First-principles data

Heusler Pd2MnGe (space group Fm-3m); r2SCAN; density: 9.55 g/cm³; energy above competing phases: 63 meV/atom; cohesive energy: 4.25 eV/atom; states at Fermi level: 0.41 per eV per atom
BaSrScGaSnO3 (space group No. 57), (211) face; r2SCAN; work function: 2.23 eV
Na2CdTiSe4 (space group No. 7); HSE06; calculated least direct gap: 2.61 eV; calculated band gap with spin-orbit coupling: 2.46 eV
Sc5Ta2N5 (space group No. 139), compare: mixture; LDA against the same mixture relaxed again; energy in LDA above the mixture of its competing phases: 69 meV per atom
Ni2Au3Zn2Ga (space group No. 123); r2SCAN; magnetic moment: 0.00 μB/atom
AcO (space group P3m1); r²SCAN+rVV10; largest atomic moment: 0.11 μB; magnetisation: 0.00 T; size of the spin polarisation at Fermi level: 10 %
Rb3ScBr6 (space group No. 14); r²SCAN+rVV10; volume: 34.4 Å³/atom
Ce3Ni3Sb4 (space group No. 220); HSE06; calculated least direct gap: 0.87 eV
Ba2LuHfHO5 (space group No. 123); r²SCAN+U ΔSCF, scaled to measurement; estimated energy of Ce³⁺'s lowest 4f-5d absorption: 1.89 eV
ordered HgTe0.5Se0.5 (space group No. 31); r²SCAN+rVV10; density: 8.47 g/cm³; energy above competing phases: 62 meV/atom; cohesive energy: 1.82 eV/atom
Zn3(SeH)2Se2 (space group Fdd2); HSE06; calculated least direct gap: 3.02 eV; calculated band gap with spin-orbit coupling: 2.95 eV
skutterudite BaFe4Sb12; r2SCAN; density: 7.63 g/cm³; energy above competing phases: 49 meV/atom; cohesive energy: 3.13 eV/atom; states at Fermi level: 0.33 per eV per atom
Hf3TaNi4InSn3 (space group P-42m); r2SCAN; volume: 18.4 Å³/atom
PaMnSi (space group No. 62); r2SCAN; volume: 18.1 Å³/atom
Sc2Zr4GeSe12 (space group C2/m); r2SCAN; density: 4.93 g/cm³; energy above competing phases: 36 meV/atom; cohesive energy: 4.93 eV/atom
Ba3O(TeO3)2 (space group No. 2); r2SCAN; density: 5.10 g/cm³; energy above competing phases: 76 meV/atom; cohesive energy: 4.73 eV/atom
AgMg2GaSe4 (space group No. 31); HSE06; calculated least direct gap: 2.60 eV; calculated band gap with spin-orbit coupling: 2.51 eV
Pd3Cu2Au4Sn (space group No. 65); r²SCAN+rVV10; density: 14.40 g/cm³; energy above competing phases: 28 meV/atom; cohesive energy: 4.24 eV/atom; states at Fermi level: 0.26 per eV per atom
Cs4Rb10Si4Te3F24 (space group No. 166), (0001) face; r2SCAN (remark: about 0.4 eV more on a face of like energy); semilocal ionisation energy: 2.77 eV; semilocal electron affinity: 0.23 eV
ordered Ga0.5Al1.5O3 (space group No. 11); r2SCAN; formation energy: -2.98 eV/atom
BiScO3 (space group C2/c), (111) surface; r2SCAN; ionization potential: 5.52 eV
BaCePd2 (space group No. 59); r2SCAN; bulk modulus: 33 GPa
Tl2WO6 (space group P21/c); r2SCAN; volume: 13.1 Å³/atom
face-centered cubic iridium; r2SCAN; bulk modulus: 380 GPa [measured: bulk modulus 355 GPa (fcc)]
Sr2MgCdAs2Te (space group No. 160); r²SCAN+rVV10; shear modulus: 32 GPa; Young's modulus: 79 GPa
La2PtC (space group Cmcm), (130) surface; r2SCAN; surface energy: 0.81 J/m2
Cr2TiO5 (space group No. 2); r²SCAN+U; shear modulus: 101 GPa; Young's modulus: 260 GPa
RbK2Li9Nb12O24 (space group No. 162); r2SCAN; volume: 10.3 Å³/atom
ScZr2Pt2 (space group No. 139); r2SCAN; volume: 19.0 Å³/atom
IrSiS (space group No. 14); r²SCAN+rVV10; shear modulus: 104 GPa; Young's modulus: 261 GPa
Hf3In2C2 (space group P-3m1); PBEsol; volume: 17.1 Å³/atom
Cs2Co6Ni9In13Sb4 (space group R-3m); r²SCAN+rVV10; formation energy: -0.15 eV/atom